When AlBNAs (R3m, no. 160) (-3% biaxial strain in the (11-20) plane, other dimensions held) is calculated with revM11, the calculated minimum direct band gap is 6.601 eV.
When beta-cristobalite SiO2 (I-42d, no. 122) (-2% uniaxial strain along [110]) is calculated with PET-MAD-S 1.6+D3(BJ) (machine-learned potential), the E_strained − E_unstrained is 1.176 meV atom⁻¹ and the uniaxial stress (+ tensile, − compressive) is -1.027 GPa.
We ran PET-OMat-S (machine-learned potential) on the W-Ir-Ga compound WIr2Ga (P4/mmm, no. 123) and found that its lowest ω_opt(Γ) (< 0 if imaginary) is 93.15 cm⁻¹.
When In2Ga2AsP2Sb (P2, no. 3) (-2% biaxial strain in the (100) plane) is calculated with HISS, the V/N is 24.6 Å^3/atom.
We ran HSE06+D3 on HfS2BrCl (P1, no. 1) and found that its average bond length from Cl to its 2 closest atoms is 2.587 Å.
When the Ta-Mn-Ru compound TaMnRu2 (P4/mmm, no. 123) is calculated with optB86b-vdW, the net magnetization is 0.97 μB per atom.
We ran r2SCAN+D3(BJ) on SiGeTe2I2 (P-1, no. 2) and found that its electron effective mass is 0.18 m_e.
We ran PET-OMat-S (machine-learned potential) on calcium indium arsenide (Ca3In2As4) (C2/m, no. 12) and found that its polycrystalline shear modulus in the Voigt-Reuss-Hill approximation is 21.08 GPa, its VRH Young's modulus is 52.45 GPa, its highest zone-center phonon frequency of the computed cell is 215.3 cm⁻¹, its Poisson's ratio from the Hill-averaged bulk and shear moduli is 0.244, its polycrystalline longitudinal elastic wave velocity vl is 3.862 km s⁻¹ and its isotropic aggregate VS is 2.246 km s⁻¹.
We ran CHGNet 0.3.0 (machine-learned potential) on the Ta-Mo compound TaMo4 (I4/m, no. 87) and found that its V/N is 16.3 Å^3/atom.
We ran PBEsol on MoIrAl (Imma) and found that its V/N is 14.5 Å^3/atom.
When scandium zinc antimonide (ScZn2Sb) (I4/mmm, no. 139) is calculated with r2SCAN+SOC, the formation energy from the elements is -0.29 eV per atom.
We ran PET-OMat-S (machine-learned potential) on calcium indium phosphide (CaInP) (P3m1, no. 156) and found that its formation energy from the elements is -0.67 eV per atom.
When iron zinc germanide (Fe6ZnGe) (P4/mmm, no. 123) is calculated with PET-OMat-S (machine-learned potential), the V/N is 12.1 Å^3/atom.
When rock-salt SnSe (Fm-3m) (-3% uniaxial strain along [111]) is calculated with HSE06, the calculated electronic band gap is 0.00 eV. Experiment gives unstrained SnSe (orthorhombic distorted rock salt) a band gap of 0.9 eV (300 K, indirect).
We ran r²SCAN on barium vanadium bismuth oxide (BaVBiO6) (P312, no. 149) and found that its electron effective mass is 0.56 m_e.
We ran r²SCAN on cesium rubidium cadmium phosphide (CsRbCd2P2) (P4mm, no. 99) (remark: doubtful) and found that its average high-frequency dielectric constant is 7.467 and its static refractive index n(0) averaged over directions is 2.732.